First-principles data

H/Si0.5Ge0.5(100)-(2×1) with two H per dimer, one on each atom, N atom (in C6H18N3Ti; bonded to 2 C and Ti; one of 3 alike) of the adsorbed product of the step Si-H* + Ti(NMe2)4 → Si-Ti(NMe2)3* + HNMe2, at a coverage of 0.82/nm² by r²SCAN ΔSCF on r²SCAN+rVV10 geometries (remark: its lab check passed, but had no case like this; one random arrangement of the alloy; the product may have lower forms) → core-level N 1s binding energy (from the vacuum level of the adsorbate-free surface, calibrated to one measured line) 402.88 eV
c-Si, Cl on a lattice site (Cl_Si), charge 0, spin 1/2, about C1 symmetry, nucleus: Si with 3 Si at 2.30 to 2.31 Å, 4.35 Å from the atom with the most spin by r²SCAN on HSE06 geometries (remark: may be spin-contaminated) → net spin on the atom (in its Voronoi cell) 0.433 electrons
interstitial O near the a-Al2O3/a-InGa3Zn2O8 interface, 1.9 Å into the amorphous InGa3Zn2O8 from interface 1, bonded to 2 Ga + 1 Zn at charge +1, bonded to 1 Ga + 1 In + 1 Zn at charge -2 by TASK (remark: one site in one model; the glass itself may hold the carrier; includes a wider rearrangement of the stack; the defect moves or rebonds away from this site; not converged with the cell's size; the same calculation in HSE06 missed its lab check) → transition level above valence band of amorphous InGa3Zn2O8 (0/-2) 0.78 eV
4-atom Bi cluster on the Rh(111) surface, most stable 3D or vertical isomer by DFT (PBEsol) → shortest Bi-Bi distance within the cluster 3.07 Å, shortest distance to a surface Rh atom 2.62 Å, net Bader charge on the cluster 1.13 e, net Hirshfeld spin moment on the cluster 0.0 μB, adhesion energy against the free cluster frozen in this shape (positive if bound) 6.73 eV